We ran BSE on r2SCAN on TlPbPS₄ [Pnma] and found that its S K-edge linear dichroism is 0.26 Mb and its energy of the first S K-edge peak below the conduction band minimum (BSE) is -0.8 eV. We ran r2SCAN on KSrNb₂O₆F [Imma] and found that its crystal density is 4.69 g/cm³, its E_hull (compound itself excluded from the hull) is 18 meV atom⁻¹ and its cohesive energy per atom is 6.14 eV atom⁻¹. When LuSbS₃ [P2₁/m] is calculated with r2SCAN+D4, the E_form is -1.28 eV atom⁻¹. When CdIn2GeAs4 [I-4] is calculated with r2SCAN with spin-orbit coupling, the r²SCAN bandgap Eg with SOC is 0.00 eV. When Mg₂Ni₃Zn [P6₃/mmc] is calculated with r2SCAN, the bulk modulus B is 122 GPa. We ran r2SCAN, harmonic on LiSc₄Ge₄ [Pnma] and found that its maximum phonon energy ħω_max (r²SCAN) is 432 cm-1, its lowest cell-doubling phonon frequency (r2SCAN, negative if imaginary) is 41 cm-1, its upper bound over lower bound of the lowest forbidden phonon frequency range (DFT-r2SCAN, 1 if there is none) is 1.17, its RMS displacement of Ge along one axis at 0 K (r2SCAN) is 0.0414 Å, its centroid of the Ge-projected phonon DOS calculated with r2SCAN is 157 cm-1 and its r²SCAN average force constant of germanium is 121 N/m. When InGaAsP [R3m] is calculated with r2SCAN+rVV10, the bulk modulus B is 70 GPa. We ran r2SCAN+rVV10 on the alpha-Bi₄(P₂Se₆)₃ (102) surface and found that its γ_surf is 0.32 J/m². When Tm₃B₅O₁₂ [Pmna] is calculated with r2SCAN, the elastic shear modulus is 125 GPa and the Young's modulus (Y) is 313 GPa. When Ta₂PdAl₃ [P6₃/mmc] is calculated with r2SCAN, the elastic shear modulus is 116 GPa and the Young's modulus (Y) is 287 GPa. When La3Ir [Pnma] is calculated with r2SCAN, the maximum on-site magnetic moment is 0.07 μB, the μ0M is 0.06 T and the magnitude of the spin polarization at the Fermi level is 2 %. When Hf₂PbC MAX phase is calculated with r2SCAN, the bulk resistivity at room temperature is 16.6 uOhm cm.